DFT results

[DFT (PBEsol)] AuNb3 [P4/nmm]: energy of formation = -0.11 eV/atom
[r2SCAN meta-GGA] Co2HoSi2 [I4/mmm]: energy of formation = -0.77 eV/atom